First-principles data

| formula | symmetry | system | functional | electronic DOS in a window of about ±0.4 eV centered on the Fermi energy [states/eV per atom] | spin polarization ratio near the Fermi energy [%] | max. atomic spin moment ms [μ_B] | experiment |
|---|---|---|---|---|---|---|---|
| FePt | R-3m | spins ferromagnetic | r²SCAN | 0.741 | -58.32 | 3.099 | FePt (CuAuI type, P4/mmm): ordered moment 2.8 μB (for Fe, 300 K, atomically ordered) |